Calculated properties

Rh2O3(II)-type Fe2O3, evaluated at temperature T = 600 K by r²SCAN+U => lattice thermal conductivity within one 100 nm grain (a) 3.6 W/(m K), lattice thermal conductivity within one 100 nm grain (b) 3.9 W/(m K), lattice thermal conductivity within one 100 nm grain (c) 3.7 W/(m K)
AgCuPO4 (space group I-4), at 300 K by r²SCAN => lattice thermal conductivity within one 100 nm grain (a) 2.0 W/(m K), lattice thermal conductivity within one 100 nm grain (b) 2.0 W/(m K), lattice thermal conductivity within one 100 nm grain (c) 0.81 W/(m K)
NdMnSbO (space group P4/nmm), evaluated at temperature T = 600 K by r²SCAN => lattice thermal conductivity within one 100 nm grain (a) 2.9 W/(m K), lattice thermal conductivity within one 100 nm grain (b) 2.9 W/(m K), lattice thermal conductivity within one 100 nm grain (c) 0.99 W/(m K)
LiInSe2 (space group Pna21), at 300 K by r²SCAN+rVV10 => lattice thermal conductivity within one 100 nm grain (a) 2.5 W/(m K), lattice thermal conductivity within one 100 nm grain (b) 2.4 W/(m K), lattice thermal conductivity within one 100 nm grain (c) 3.0 W/(m K)